1. the aqueous equilibrium [Sc(HO2)(H2O)5]²⁺ ⇌ [Sc(HO2)(OH)(H2O)4]⁺ + H⁺, ligand, in any protonation state: peroxide: DLPNO-CCSD(T)/CBS//B3LYP-D4 plus ωB97M-V/SMD solvation with no outer waters and a literature proton hydration energy (remark: the same calculation in ωB97M-V/SMD missed its lab check; the method's mean absolute error on like measurements is 4.4 log units) ionisation constant pKa at 25 °C 5.4
2. the aqueous equilibrium [Ga(C6H4O2)(H2O)4]⁺ ⇌ [Ga(C6H4O2)(OH)(H2O)3] + H⁺, ligand, in any protonation state: catecholate: r2SCAN-D4/SMD//B3LYP-D4 with 12 explicit outer waters (remark: the same calculation in ωB97M-V/SMD missed its lab check; the method's mean absolute error on like measurements is 2.6 log units) ionisation constant pKa at 25 °C 3.4
3. [Sn(H2PO4)(H2O)4]⁺ = [Sn(HPO4)(H2O)3] + H2O + H⁺ (aqueous), ligand, in any protonation state: phosphate: ωB97M-V/SMD//B3LYP-D4 with no outer waters and a literature proton hydration energy (remark: this method missed its lab check; the method's mean absolute error on like measurements is 4.1 log units) ionisation constant pKa at 25 °C -1.7, standard-state reaction Gibbs free energy (25 °C) -9.8 kJ/mol
4. the aqueous equilibrium [Ce(NO3)(H2O)7]²⁺ ⇌ [Ce(NO3)(OH)(H2O)6]⁺ + H⁺, ligand, in any protonation state: nitrate: PBE0-D3(BJ)/SMD//B3LYP-D4 with 12 explicit outer waters (remark: the same calculation in ωB97M-V/SMD missed its lab check; the method's mean absolute error on like measurements is 2.2 log units) ionisation constant pKa at 25 °C 3.8
5. the aqueous equilibrium [Ge(H3SiO4)(OH)3] + H2O ⇌ [Ge(H3SiO4)(OH)4]⁻ + H⁺, ligand, in any protonation state: silicate: ωB97M-V/SMD//B3LYP-D4 with 12 explicit outer waters (remark: this method missed its lab check; the method's mean absolute error on like measurements is 1.6 log units) ionisation constant pKa at 25 °C 8.2, standard-state reaction Gibbs free energy (25 °C) 46.5 kJ/mol
6. deprotonation of [CrO2Cl(OH)] to [CrO3Cl]⁻ and H⁺ in aqueous solution: ωB97M-V/SMD//B3LYP-D4 with no outer waters and a literature proton hydration energy (remark: this method missed its lab check; the method's mean absolute error on like measurements is 4.1 log units) ionisation constant pKa at 25 °C -9.8, standard-state reaction Gibbs free energy (25 °C) -56.1 kJ/mol
7. acid–base equilibrium [Ru(C2H7NO)(H2O)4]³⁺ ⇌ H⁺ + [Ru(C2H6NO)(H2O)4]²⁺ in aqueous medium, ligand, in any protonation state: ethanolamine: PBE0-D3(BJ)/SMD//B3LYP-D4 with 12 explicit outer waters (remark: the same calculation in ωB97M-V/SMD missed its lab check; the method's mean absolute error on like measurements is 2.2 log units) ionisation constant pKa at 25 °C -3.0
8. the aqueous equilibrium [Ru(NH3)4(H2O)2]²⁺ ⇌ [Ru(NH3)4(OH)(H2O)]⁺ + H⁺: r2SCAN-D4/SMD//B3LYP-D4 with 12 explicit outer waters (remark: the same calculation in ωB97M-V/SMD missed its lab check; the method's mean absolute error on like measurements is 2.6 log units) ionisation constant pKa at 25 °C 6.0
9. reaction [Al(C2H5NO2)(OH)(H2O)4]²⁺ ⇌ [Al(C2H4NO2)(OH)(H2O)3]⁺ + H2O + H⁺ in aqueous solution, ligand, in any protonation state: glycinate: r2SCAN-D4/SMD//B3LYP-D4 with 12 explicit outer waters (remark: the same calculation in ωB97M-V/SMD missed its lab check; the method's mean absolute error on like measurements is 2.6 log units) ionisation constant pKa at 25 °C 1.5
10. deprotonation of [Mg(H2O)6]²⁺ in water to give [Mg(OH)(H2O)5]⁺ and H⁺: PBE0-D3(BJ)/SMD//B3LYP-D4 with 12 explicit outer waters (remark: the same calculation in ωB97M-V/SMD missed its lab check; the method's mean absolute error on like measurements is 2.2 log units) ionisation constant pKa at 25 °C 7.5
11. aqueous-phase conversion of [Si(C6H4O2)(OH)3]⁻ to [SiO(C6H4O2)(OH)2]²⁻ with release of H⁺, ligand, in any protonation state: catecholate: ωB97M-V/SMD//B3LYP-D4 with no outer waters and a literature proton hydration energy (remark: this method missed its lab check; the method's mean absolute error on like measurements is 4.1 log units) ionisation constant pKa at 25 °C 20.2, standard-state reaction Gibbs free energy (25 °C) 115.4 kJ/mol
12. reaction [PtCl(H2O)3]⁺(aq) ⇌ [PtCl(OH)(H2O)2](aq) + H⁺(aq): ωB97M-V/SMD//B3LYP-D4 with no outer waters and a literature proton hydration energy (remark: this method missed its lab check; the method's mean absolute error on like measurements is 4.1 log units) ionisation constant pKa at 25 °C -0.6, standard-state reaction Gibbs free energy (25 °C) -3.5 kJ/mol
13. dissociation C2H5NO2 ⇌ C2H4NO2⁻ + H⁺ in water, ligand, in any protonation state: glycinate: PBE0-D3(BJ)/SMD//B3LYP-D4 with no outer waters and a literature proton hydration energy (remark: the same calculation in ωB97M-V/SMD missed its lab check; the method's mean absolute error on like measurements is 3.8 log units) ionisation constant pKa at 25 °C 12.1
14. deprotonation of [TiCl3(OH)(H2O)2] to [TiOCl3(H2O)2]⁻ and H⁺ in aqueous solution: LC-ωPBE-D3(BJ)/SMD//B3LYP-D4 with no outer waters and a literature proton hydration energy (remark: the same calculation in ωB97M-V/SMD missed its lab check; the method's mean absolute error on like measurements is 4.1 log units) ionisation constant pKa at 25 °C -2.6
15. reaction [Cu(C6H5N3)(H2O)5]²⁺ ⇌ [Cu(C6H4N3)(H2O)4]⁺ + H2O + H⁺ in aqueous solution, ligand, in any protonation state: benzotriazole: LC-ωPBE-D3(BJ)/SMD//B3LYP-D4 with no outer waters and a literature proton hydration energy (remark: the same calculation in ωB97M-V/SMD missed its lab check; the method's mean absolute error on like measurements is 4.1 log units; a structure keeps a stray imaginary mode) ionisation constant pKa at 25 °C 4.5
16. aqueous equilibrium [LaCl(H2O)7]²⁺ + H2O ⇌ [LaCl(OH)(H2O)7]⁺ + H⁺: ωB97M-V/SMD//B3LYP-D4 with no outer waters and a literature proton hydration energy (remark: this method missed its lab check; the method's mean absolute error on like measurements is 4.1 log units) ionisation constant pKa at 25 °C 12.5, standard-state reaction Gibbs free energy (25 °C) 71.5 kJ/mol